a bilayer of GaSe-type In2SSe (Se-In-In-S from the bottom) on GaSe-type In2SSe (S-In-In-Se from the bottom) sliding from AbbA BaaB to AbbA CbbC stacking, sites lettered from the bottom, anions in capitals; rev-vdW-DF2 (remark: not checked against measurements); lattice const. (fixed to the 1L value): 3.957 Å
non-crystalline In-Zn oxide of metal composition In:Zn = 2:1, O atom (bonded to 3 In; 3.44 Å from the defect) at an O vacancy holding one H (charge +1; as H on metal; the missing O was bonded to 3 In; nearest metals In at 2.0 Å, In at 2.3 Å, In at 2.4 Å, In at 3.1 Å and In at 3.2 Å); LAK on r²SCAN geometries (remark: such values missed their lab check; a learned potential made the glass; the structure isn't a minimum in HSE06); electric quadrupole coupling constant C_Q of the O-17 nucleus: 5.28 MHz
α-cristobalite SiO2(101) with 4.9 single silanols per nm², band of the Si-O stretch of OH bonded to Hf and Si (one mode per cell) at the reacting site before the step O-HfI3* + H2S → O-HfI2(SH)* + HI (earlier: HfI4 binds at O-H and loses I as HI), 1.6 nm² cell; rev-vdW-DF2; mean bond distance of the stretching bonds: 1.692 Å
double O substitution at adjacent upper and lower Se sites of an isolated 2H-MoSe₂ monolayer; HSE06 hybrid DFT (remark: not checked against measurements); E^f[D^0] with O₂ gas and solid Se as reservoirs: -2.53 eV
amorphous 4:1:1 indium-gallium-zinc oxide, O atom (neighbours Zn at 1.94 Å (which has 3 O), In at 2.14 Å (6 O), In at 2.14 Å (6 O); 2.99 Å from the defect) at an O vacancy with one H 2.9 Å away (charge -1; as H on metal; the missing O was bonded to 3 In and 1 Zn; the metals nearest to the vacant site are In at 1.9 Å, In at 2.1 Å, Zn at 2.2 Å, In at 2.2 Å and In at 3.6 Å); HSE06 ΔSCF on r²SCAN geometries (remark: not checked against measurements; a learned potential made the glass; it may ionize in a larger cell; metals trap two of the electrons, and in HSE06 such forms are almost never as stable as charge +1; without the cell's charged background, about 0.2 eV higher per unit of positive charge); ΔEB(O 1s) with respect to the pristine-film O average: -0.79 eV
β-Si3N4(0001) with 6.0 OH and 6.0 NH per nm², C atom (in C12H33N4Zr; bonded to 3 H and C; C-C 1.51 Å) of reacted Zr(NEtMe)4 (turned into C12H33N4Zr (with H from the slab, on O)), coverage 0.67 per nm²; PBEsol ΔSCF on r²SCAN+rVV10 geometries (remark: not checked against measurements; the surface is metastable, as it has a lower form; other products may be lower); C 1s BE shift relative to C bonded to 3 H and C in isolated gas-phase TEMAZ: 0.53 eV
gaseous W(PH2)Cl5; ωB97X-D3(BJ); net dipole moment: 2.47 D
cubic Pd (space group Fm-3m, No. 225), stretched along [111], otherwise unconstrained; DFT (PBEsol) (remark: not checked against measurements; in r2SCAN an instability sets in before the peak); engineering strain corresponding to the ideal tensile strength: 27.5 %
in-plane migration of the substitutional Cu plus Rh-site vacancy pair along the Σ3 (112)[1-10] symmetric tilt boundary of RhAl with the CsCl structure; DFT (PBEsol) (remark: not checked against measurements; a path might leave an antisite behind); migration barrier Em, [11-1] direction: 3.60 eV; lowest activation energy for migration along the boundary minus that in the bulk: -0.08 eV; migration barrier in the easiest direction minus the bulk's, plus the segregation energy: -0.91 eV
β-Ga₂O₃, Cl dopant on an O site neighboring a Li dopant on a Ga site, charge +1, spin 1, on the Ga site with 4 O at a mean 1.84 Å and the O site with 3 Ga at a mean 1.91 Å, about Cs symmetry; PBEsol on HSE06 geometries; sum of Cl atomic spin populations: 0.03 electrons; sum of Ga atomic spin populations: -0.03 electrons; sum of Li atomic spin populations: -0.01 electrons; sum of O atomic spin populations: 2.00 electrons
non-crystalline Ga-Zn oxide of metal composition Ga:Zn = 5:1, Ga atom (bonded to 5 O; 3.25 Å from the defect) at an O vacancy holding two H (charge +2; as one H on metal and a hydroxyl; the missing O was bonded to 3 Ga; nearest metals Ga at 1.8 Å, Ga at 2.0 Å, Ga at 2.2 Å, Ga at 3.1 Å and Zn at 3.6 Å); HSE06 on r²SCAN geometries (remark: such values missed their lab check; a learned potential made the glass); C_Q (e²qQ/h) of ⁷¹Ga: 8.4 MHz
CNC(CH₃)NC* + O* -> CNC(CH₂)NC* + OH* on Ni (111); rev-vdW-DF2 (remark: not checked against measurements); reaction energy for separately adsorbed reactants and products: 0.86 eV